Calculated properties

When bis(dimethylamino)dimethylsilane adsorbed on AlN(0001) with 0.75 ML NH₂ + 0.25 ML NH₃ on the surface Al atoms (lateral cell area: 1.00 nm²) is calculated with transition-state theory on optB88-vdW//r2SCAN+rVV10 (remark: not checked against measurements; the polar slab has an unscreened field), the Arrhenius activation energy Ea,des for desorption of the intact molecule, T = 250 °C is 0.65 eV, the decadic logarithm of the molecular desorption rate constant in s⁻¹ at 150 °C is 9.9, the decadic logarithm of the molecular desorption rate constant in s⁻¹ at 250 °C is 11.4, the decadic logarithm of the molecular desorption rate constant in s⁻¹ at 350 °C is 12.4 and the decadic logarithm of the molecular desorption rate constant in s⁻¹ at 450 °C is 13.1. When (cyclopentadienyl)tris(dimethylamido)hafnium adsorbed on a full inhibitor layer of (dimethylamino)trimethylsilane (bound by SiMe3(NMe2) + H* → SiC3H9* + C2H7N; 2.5 per nm²) on amorphous HfO2 with 6.7 OH per nm² (1.19 nm² cell) is calculated with transition-state theory on optB88-vdW//r2SCAN+rVV10 (remark: not checked against measurements; one patch of a glass that a learned potential made; with estimated vibrations), the Arrhenius activation energy Ea,des for desorption of the intact molecule, T = 250 °C is 1.03 eV, the decadic logarithm of the molecular desorption rate constant in s⁻¹ at 150 °C is 6.8, the decadic logarithm of the molecular desorption rate constant in s⁻¹ at 250 °C is 9.2 and the decadic logarithm of the molecular desorption rate constant in s⁻¹ at 350 °C is 10.7.